Calculated properties

unsupported 6-cation-layer (100) slab cleaved from ferroelectric o-HfO2 (Pca21), polar axis c, at +3% biaxial strain, bare / r2SCAN+rVV10 (remark: not checked against measurements; it may have no barrier to the lower form; only metastable) / surface stress along the cell's 5.17 Å edge (positive if tensile): -3.46 N/m / surface stress perpendicular to the cell's 5.17 Å edge (positive if tensile): -3.93 N/m / magnitude of the shear surface stress along the cell's 5.17 Å edge: 3.85 N/m